Simulation summary

According to DD-PBE0 on HSE06 geometries, Ga-site Os (Os_Ga) in InGaZnO4 in P2/m, monoclinic (Ga and Zn ordered in rows, charge +2, spin 1/2, about Cs symmetry, nucleus: In with 6 O at 2.15 to 2.28 Å, 3.72 Å from the atom with the most spin) has a C_Q(¹¹⁵In) of 202 MHz and a local spin population from Voronoi analysis of 0.000 electrons.

At the PBEsol on HSE06 geometries level, Mg on In's site in bixbyite In2O3 in Ia-3 (charge +1, spin 1, on the In site with 6 O at a mean 2.19 Å, about C1 symmetry, nucleus: In with 6 O at 2.13 to 2.20 Å, 2.2 Å from the atom with the most spin) (remark: a lower, rearranged state exists) shows a C_Q(¹¹⁵In) of -90.1 MHz and a local spin population from Voronoi analysis of -0.007 electrons.